Simulation summary

TiN (Fm-3m), ordered alloy with W on 1 of 8 Ti sites, neutral Ti7WN8 cell of symmetry Fm-3m, in tension along [100], other stresses relaxed
functional: r2SCAN
lateral strain in the [010] direction at 13.6% elongation: -2.0 %
lateral strain in the [010] direction at 15% elongation: -2.2 %
lateral strain in the [010] direction at 17.5% elongation: -2.5 %

BAs (F-43m), in tension along [211], other stresses relaxed
functional: r2SCAN
transverse strain perpendicular to the loading direction and to [01-1] at 15% tensile strain: -1.2 %
transverse strain perpendicular to the loading direction and to [01-1] at 16.2% tensile strain: -1.2 %
transverse strain perpendicular to the loading direction and to [01-1] at 17.5% tensile strain: -1.3 %
transverse strain perpendicular to the loading direction and to [01-1] at 18.1% tensile strain: -1.3 %
transverse strain perpendicular to the loading direction and to [01-1] at 18.8% tensile strain: -1.3 %
transverse strain perpendicular to the loading direction and to [01-1] at 20% tensile strain: -1.2 %

CdTe (F-43m, No. 216), under uniaxial tension along [211], all other stress components relaxed
functional: r2SCAN
lateral strain in the [01-1] direction at 15% elongation: -4.7 %
lateral strain in the [01-1] direction at 17.5% elongation: -5.0 %
lateral strain in the [01-1] direction at 19% elongation: -5.0 %
lateral strain in the [01-1] direction at 20% elongation: -4.9 %
lateral strain in the [01-1] direction at 21.2% elongation: -4.8 %
lateral strain in the [01-1] direction at 22.5% elongation: -4.3 %

RuSi (Pm-3m, No. 221), stretched along [111] with all other stress components relaxed to a constant 4 GPa hydrostatic pressure, stress and strain in excess of their hydrostatic values
functional: r2SCAN
remark: past the first instability in r2SCAN
transverse strain perpendicular to the loading direction and to [1-10] at 25% tensile strain: -6.3 %
transverse strain perpendicular to the loading direction and to [1-10] at 27.5% tensile strain: -6.8 %
transverse strain perpendicular to the loading direction and to [1-10] at 30% tensile strain: -7.3 %
transverse strain perpendicular to the loading direction and to [1-10] at 32.5% tensile strain: -7.8 %